First-principles data

Experiment gives FePO4 (phase not stated) a formation enthalpy of -2.165 eV/atom (298 K).
Q: What does r2SCAN give for beta-quartz-type FePO4 (remark: not the ground state)?
A: The formation energy is -2.1 eV per atom.

Q: What does PBEsol+D3(BJ) give for Lu2ZnS4 in Fd-3m, no. 227?
A: The formation energy is -1.8 eV per atom.

Q: What does rev-vdW-DF2 give for Na6Cl5Br in Cmmm, no. 65?
A: The formation energy is -2.0 eV per atom.

Q: What does LDA give for GaAl2BAs4 in Cm (remark: doubtful: it includes the strain energy of another functional's geometry)?
A: The formation energy is 0.0 eV per atom.

Q: What does LDA give for PtPd2CoSi4 in Pm, no. 6 (remark: doubtful: it includes the strain energy of another functional's geometry)?
A: The formation energy is -0.7 eV per atom.

Q: What does r2SCAN give for Pd6InBBi in P-6?
A: The formation energy is -0.3 eV per atom.

Experimentally, TiC (Fm-3m) has a formation enthalpy of -184.1 kJ/mol (NaCl type, 298 K).
Task: estimate the PBEsol result for rocksalt TiC.
Answer: formation energy -0.9 eV per atom

Q: What does MACE-MPA-0 (machine-learned potential) give for HfZrSi2O8 in I-4, no. 82?
A: The formation energy is -3.2 eV per atom.

In the lab, MnI2 (P-3m1) shows a formation enthalpy of -59.3 kcal/mol, or -0.857 eV/atom (298 K).
Q: What does rev-vdW-DF2 give for MnI2 in C2/m, no. 12?
A: The formation energy is -0.7 eV per atom.

Q: What does r2SCAN give for YScInN3 in C2/m (C2/m order with 57% unlike pairs)?
A: The formation energy is -1.4 eV per atom.

Task: estimate the SCAN result for RbCuO in I4/mmm, no. 139 (initial space group I4/mmm) (remark: doubtful: it includes the strain energy of another functional's geometry).
Answer: formation energy -1.1 eV per atom

Task: estimate the PET-OMAD-S (machine-learned potential) result for Au3Al in Pm-3m, no. 221.
Answer: formation energy -0.2 eV per atom

Q: What does PBEsol give for KLaZr2O6 in Amm2, no. 38?
A: The formation energy is -3.3 eV per atom.

Task: estimate the PBE result for Ba2ZnO3 in C2/c, no. 15.
Answer: formation energy -2.4 eV per atom

In experiments on HfO2 (P21/c), the formation enthalpy is -1144.7 kJ/mol (monoclinic, 298 K).
Task: estimate the SCAN result for baddeleyite-type HfO2 (remark: doubtful: it includes the strain energy of another functional's geometry).
Answer: formation energy -3.9 eV per atom

Q: What does r2SCAN give for MnCuAl2 in P4/mmm (remark: doubtful: it includes the strain energy of another functional's geometry)?
A: The formation energy is -0.3 eV per atom.

Task: estimate the PBEsol result for GeSi7 in Pm, no. 6.
Answer: formation energy 0.0 eV per atom

Q: What does PBEsol give for Co2Pt2GeSi3 in Pm, no. 6?
A: The formation energy is -0.6 eV per atom.

Q: What does PBE give for Hf5TiN6 in P4/mmm, no. 123 (remark: doubtful: it includes the strain energy of another functional's geometry)?
A: The formation energy is -1.8 eV per atom.

Q: What does LDA give for AuReO4 in I41/a, no. 88 (remark: doubtful: it includes the strain energy of another functional's geometry)?
A: The formation energy is -1.2 eV per atom.

Task: estimate the PBE+D3(BJ) result for CdIn4As4S in R3m, no. 160 (remark: doubtful: it includes the strain energy of another functional's geometry).
Answer: formation energy -0.2 eV per atom

Q: What does AM05 give for Pb7S4Se3 in R3m, no. 160?
A: The formation energy is -0.5 eV per atom.

Q: What does PET-MAD-S 1.6 (machine-learned potential) give for Ca4AsNbS8 in C2/m?
A: The formation energy is -1.5 eV per atom.

As measured, YAlO3 (perovskite, Pnma) has a formation enthalpy of -1813.4 kJ/mol (298 K).
Task: estimate the SevenNet-0+D3(BJ) (machine-learned potential) result for YAlO3 in R-3c, no. 167.
Answer: formation energy -3.4 eV per atom

Task: estimate the PBEsol result for Ga2In2AsSb3 in Pm, no. 6.
Answer: formation energy -0.1 eV per atom

Q: What does MACE-MPA-0 (machine-learned potential) give for CaCd3Zn2O6 in P3m1, no. 156?
A: The formation energy is -1.5 eV per atom.

Q: What does PET-OMat-S (machine-learned potential) give for Be12Hf in I4/mmm?
A: The formation energy is -0.2 eV per atom.

Q: What does PBEsol give for SnGe9 in Imm2, no. 44?
A: The formation energy is 0.0 eV per atom.

Q: What does PBEsol give for In3GaN4 in Pm, no. 6?
A: The formation energy is -0.1 eV per atom.

Q: What does SevenNet-0 (machine-learned potential) give for SnPbHf2O6 in Amm2, no. 38?
A: The formation energy is -2.6 eV per atom.

Task: estimate the AM05 result for Ca3Ag3As2P in P3 (remark: doubtful: it includes the strain energy of another functional's geometry).
Answer: formation energy -0.8 eV per atom

As measured, ZnS (F-43m) has a formation enthalpy of -205.98 kJ/mol (298 K, more stable of two crystalline forms).
Task: estimate the PBEsol result for 15R-ZnS (remark: doubtful: it includes the strain energy of another functional's geometry).
Answer: formation energy -0.8 eV per atom